DFT results

r²SCAN ΔSCF gives an O atom (neighbours Ga at 1.96 Å (which has 5 O), In at 2.16 Å (5 O), In at 2.19 Å (6 O), In at 2.21 Å (4 O); 2.52 Å from the defect) at an O vacancy holding one H (charge +1; as H on metal; the missing O was bonded to 3 Ga; nearest metals Ga at 1.6 Å, Ga at 2.1 Å, Ga at 2.7 Å, Ga at 2.8 Å and In at 3.3 Å) in amorphous InGaZnO<sub>4</sub> cooled from the melt at 3 K/ps (remark: not checked against measurements; a learned potential made the glass; includes a lasting rearrangement of the glass; without the cell's charged background, about 0.2 eV higher per unit of positive charge) an O 1s chemical shift in binding energy, referenced to the average of all O sites in the defect-free film of -0.02 eV.